Compound & Space group & Functional & Result \\
\hline
SrH(OH) & P21/m & r²SCAN+U ΔSCF, scaled to measurement & energy of the first 4f→5d absorption band of Ce³⁺ 3.00 eV \\
orthorhombic BaMg2O3 & Immm & r²SCAN+U ΔSCF, scaled to measurement & energy of the first 4f→5d absorption band of Ce³⁺ 3.09 eV; emission energy Eem of the 5d → 4f transition of Ce³⁺ 2.91 eV \\
monoclinic LaPO4 & P21/c & r²SCAN+U ΔSCF, scaled to measurement & energy of the first 4f→5d absorption band of Ce³⁺ 4.51 eV; emission energy Eem of the 5d → 4f transition of Ce³⁺ 3.89 eV \\